First-principles data

With ωB97M-V//ωB97X-D3(BJ), we obtain for SiN⁻(g) → Si⁻(g) + N(g) (parent molecule: silicon mononitride) (remark: not checked against measurements; unsure, as CCSD(T) disagrees) a dissociation energy at 0 K of 6.10 eV.
With r2SCAN+rVV10, we obtain for a 4-atom Ru cluster on TiN(111), with a full layer of O in the places of the next N, and H on one O in three (most stable structure located, not reacted with the substrate) (remark: this method missed its lab check; rests on an intact structure that is metastable against reacting with the surface; its magnetic state differs between methods; an idealized termination) a binding energy per atom against isolated adatoms (positive if bound) of 1.58 eV, an energy to detach one atom as an isolated adatom of 2.15 eV, an energy per atom relative to the bulk metal of 3.38 eV, a binding energy per atom against free atoms (positive if bound) of 3.29 eV and an energy to split into adsorbed clusters of 2 and 2 atoms of 3.18 eV.